Computed values

BSG (Si₃₀B₈O₇₂, B:Si = 4:15), reaction B-O + HF → B-F + H-O of one molecule with one B-O bond, at one 1.37 Å bond of the attacked BO3 unit, selected for low transition-state energy, the leaving O bridging 1 B and 1 Si at an angle of 125°
functional: transition-state theory on r²SCAN+rVV10
remark: not checked against measurements; the glass is a bond-switching model; the attacked bond doesn't fully break; no tunnelling or back reaction
log₁₀ A (pre-exponential factor A in s⁻¹, with zero-point correction, 900 °C): 12.1

gas-phase reaction SiMeCl3 + H2O → SiMeCl2(OH) + HCl
functional: ωB97M(2)//PBE0-D3(BJ)
remark: not checked against measurements; the barrier from the reactants' complex may be much higher
ΔH^‡ at 298 K for one step, referenced to isolated reactants: 81.1 kJ/mol

PbF₂ (β polymorph), (111) surface, reaction Pb* + 2 F* → Pb vacancy + PbF2(g) at a top Pb atom (originally bonded to 7 F), 1.35 nm^2 surface supercell
functional: HSE06-D3(BJ)//r²SCAN+rVV10
remark: not checked against measurements; the vacancy's form may be peculiar to r2SCAN+rVV10
desorption energy of the volatile etch product: 3.24 eV

ordered Sc₀.₁₂₅Al₀.₈₇₅N (Cm), point defect Ta(Al), ordered alloy, 2a site coordinated by 4 N at an average distance of 1.91 Å, under the growth conditions most favorable for this defect, Δμ_Ta = -0.43 eV and Δμ_Al = -0.35 eV relative to the elemental phases
functional: r²SCAN with HSE06 band edges
remark: the host itself is unstable; the chemical potentials are unsure; not checked against measurements
charge-state +2 formation energy (EF at the VB maximum): -3.53 eV
charge-state +1 formation energy (EF at the VB maximum): -0.17 eV
charge-state 0 formation energy (EF at the VB maximum): 3.77 eV
charge-state -1 formation energy (EF at the VB maximum): 8.47 eV
charge-state -2 formation energy (EF at the VB maximum): 13.81 eV
midgap formation energy: 1.81 eV

rutile TiO2 with 1 Al for Ti and 1 F for O in 8 formula units, lowest arrangement found, (001) film at 0% biaxial strain, space group Cm, the ideal rutile cell's axes a ≤ b
functional: PBEsol on r²SCAN+rVV10 geometries
remark: not checked against measurements
mean O Born charge Z* parallel to a: -2.83 e
bb component of the Born effective charge tensor averaged over O sites: -2.83 e
mean cc component of the Born effective charge tensor of O: -3.37 e
mean F Born charge Z* parallel to a: -1.57 e
bb component of the Born effective charge tensor averaged over F sites: -1.57 e
mean cc component of the Born effective charge tensor of F: -1.69 e

reaction (Cp)* → CHCHCHCHCH* on Si-terminated hexagonal MoSi2(10-11)
functional: rev-vdW-DF2
remark: not checked against measurements
ΔEr (each adsorbed species calculated separately): -0.56 eV

aqueous-phase, H₂PO₄⁻-mediated Si–N hydrolysis of the SiN_x cluster model Si(NHSiH₃)₂(OH)-NHSiH₃, extra explicit waters: 3, etchant: 1 M, mechanism: associative
functional: ωB97M-V/C-PCM//B3LYP-D4
remark: this method missed its lab check; ωB97M-V's Si-N barriers are far below those from measured etch rates
Gibbs free energy of activation ΔG‡ at 25 °C for the greatest climb from the reactants or any previously reached minimum: 82.1 kJ/mol
common logarithm of the transition-state theory (TST) rate per bond per second in 1 molar etchant at 25 °C: -1.6

Si(100)-(2×1) with two Cl per dimer, one on each dimer atom, reaction Cl* + SiH4 → H* + SiH3Cl, lateral cell area 1.18 nm², under 10 Pa of gas
functional: transition-state theory on HSE06-D3(BJ)//r²SCAN+rVV10
remark: r2SCAN+rVV10 missed its lab check on sticking probabilities
log₁₀ of the net reaction rate per surface site (s⁻¹) at 150 °C, side reactions ignored: -15.2
log₁₀ of the net reaction rate per surface site (s⁻¹) at 250 °C, side reactions ignored: -11.9
log₁₀ of the net reaction rate per surface site (s⁻¹) at 350 °C, side reactions ignored: -9.7
log₁₀ of the net reaction rate per surface site (s⁻¹) at 450 °C, side reactions ignored: -8.1